* tetragonal sodium yttrium telluride NaYTe4 (P4/nbm, tetragonal): r²SCAN+rVV10 net spin moment 0.00 μB per atom